Computed values

When Mn3Ga (I4/mmm) is measured, the saturation moment per atom is 0.1 μB (D0_22). At the PBEsol level, tetragonal Mn3Ga shows a net magnetic moment μ of 0.4 Bohr magnetons per atom. According to rev-vdW-DF2, SnWTe4 (P3m1) has an atomic volume of 29 Å3/atom. At the r2SCAN+rVV10 level, Ti5CoSb2 (I4/mcm) ((100) biaxial strain, ε∥ = +3%, ε⊥ = 0) shows a density of states N(E) averaged over approximately EF ± 0.4 eV of 1.245 states/eV per atom. At the SevenNet-0 (machine-learned potential) level, HfZr2N3 (P-3m1) (-1% biaxial strain in the (0001) plane) shows a strain energy Es of 2.540 meV atom⁻¹ and an average of the two in-plane principal stresses (tension taken as positive) of -3.405 GPa.